## gas-phase reaction BMe2(OEt) → BHMe2 + MeCHO
r2SCAN-D4//PBE0-D3(BJ) results
remark: not checked against measurements
enthalpy of activation at 298 K (one step): 212.3 kJ mol⁻¹

## Si(100)-(2×1), with one H on each dimer atom, C atom (in C4H10AlO; bonded to H, O and 2 C) of the adsorbed product of the step Si-H* + AlMe2(OiPr) → Si-AlMe(OiPr)* + CH4, coverage 0.85 per nm²
r2SCAN on r2SCAN+rVV10 geometries results
remark: the product may have lower forms
net Bader charge of the carbon atom in the ground state: 0.55 e
final-state Bader charge of C, including the core-hole charge: -0.53 e
Bader electrons gained by the adsorbate upon core-hole creation (overestimates the charge transfer): 0.14

## Sb-for-Si substitution at the CoSi2(111)/3C-SiC(111) coincidence-lattice interface with Si/Si terminations, one impurity atom per 1.10 nm², near-coincidence match of 9:13 surface cells, in-plane rotation 13.9°, misfit accommodated by straining SiC 1.5% and 1.5%
DFT (PBEsol) results
remark: the same calculation in r2SCAN missed its lab check; an idealized interface, with no sites tried inside the SiC; includes a transfer of charge that parted faces wouldn't have
Rice-Wang change in work of separation per solute atom, solute on the SiC fracture surface (negative if embrittling): -1.84 eV

## pristine (100) facet of Cu, ordered monolayer of the amine C4H11N (R-NH2 → RNH2*, R = butyl), 4.51 molecules/nm², 2 per cell
optB88-vdW on rev-vdW-DF2 geometries results
remark: not checked against measurements; noisy by about 0.05 eV
work function of the unfunctionalized surface: 4.83 eV